First-principles data

rutile (titanium(IV) oxide), Ir-for-Ti substitution (IrTi), charge +2, spin 3/2, about D2h symmetry, nucleus: Ti with 6 O at 1.86 to 2.06 Å, 3.06 Å from the atom with the most spin, mean of 2 alike by r2SCAN on HSE06 geometries (remark: hardly checked against measurements for such a metal; in a test radical the isotropic part was over 25% off the all-electron value) → isotropic ⁴⁷Ti hyperfine coupling a -3.94 MHz, axial ⁴⁷Ti hyperfine coupling b (A∥ = a + 2b) -0.69 MHz
antiferrodistortive strontium titanium trioxide, Au-for-Ti substitution (AuTi), charge -2, spin 1/2, about C1 symmetry, nucleus: Ti with 6 O at 1.81 to 2.03 Å, 3.92 Å from the atom with the most spin by PBEsol on HSE06 geometries (remark: hardly checked against measurements for such a metal; this charge is never the stable one; some of the distortion may be the host's own) → isotropic ⁴⁷Ti hyperfine coupling a -7.98 MHz, axial ⁴⁷Ti hyperfine coupling b (A∥ = a + 2b) -1.40 MHz